{"formula": "BaIr₂Sn₂", "sg": "I4/mmm", "case": "non-spin-polarized", "xc": "r²SCAN", "ρ [g/cc]": 10.49, "energy of cohesion [eV atom⁻¹]": 5.03, "electronic density of states at the Fermi level N(EF) [per eV per atom]": 0.27}
{"formula": "TaTc", "sg": "Pm3̄m", "xc": "r²SCAN+rVV10", "ρ [g/cc]": 14.64, "E_compound − E_competing phases [meV atom⁻¹]": -182, "energy of cohesion [eV atom⁻¹]": 8.08, "electronic density of states at the Fermi level N(EF) [per eV per atom]": 0.21}
{"formula": "MoIr2", "sg": "Immm", "xc": "r²SCAN", "ρ [g/cc]": 18.23, "E_compound − E_competing phases [meV atom⁻¹]": 122, "energy of cohesion [eV atom⁻¹]": 6.87, "electronic density of states at the Fermi level N(EF) [per eV per atom]": 0.79}
{"formula": "CaCuBi", "sg": "P6₃mc", "xc": "r²SCAN+rVV10", "ρ [g/cc]": 7.21, "E_compound − E_competing phases [meV atom⁻¹]": 52, "energy of cohesion [eV atom⁻¹]": 3.54, "electronic density of states at the Fermi level N(EF) [per eV per atom]": 0.02}
{"formula": "thallium calcium chloride (TlCaCl₃)", "sg": "Cmcm", "xc": "r²SCAN+rVV10", "ρ [g/cc]": 4.22, "E_compound − E_competing phases [meV atom⁻¹]": -19, "energy of cohesion [eV atom⁻¹]": 3.89, "measured": "TlCaCl3 (phase not stated): density = 3.77 g/cm³"}
{"formula": "Rh₂GeS₃", "sg": "P2₁", "xc": "GGA-PBE", "ρ [g/cc]": 6.46, "E_compound − E_competing phases [meV atom⁻¹]": 28, "energy of cohesion [eV atom⁻¹]": 4.55, "electronic density of states at the Fermi level N(EF) [per eV per atom]": 0.07}
{"formula": "NaY(CO3)2", "sg": "P2", "xc": "r²SCAN", "ρ [g/cc]": 2.39, "E_compound − E_competing phases [meV atom⁻¹]": 51, "energy of cohesion [eV atom⁻¹]": 5.97}
{"formula": "KBPO₄F", "sg": "Cc", "xc": "r²SCAN", "ρ [g/cc]": 2.91, "E_compound − E_competing phases [meV atom⁻¹]": -17, "energy of cohesion [eV atom⁻¹]": 5.46}